Simulation summary

At the r²SCANh level, orthorhombic perovskite PrGaO3 shows an electronic part of the relative permittivity (εel) of 4.32, a lowest zone-center optical phonon frequency of 89 cm^-1 and a highest zone-centre vibrational frequency including the LO shift of 719 cm^-1.
At the DFT-r2SCAN level, VO (Pmmn) shows a calculated band gap of 1.6 eV.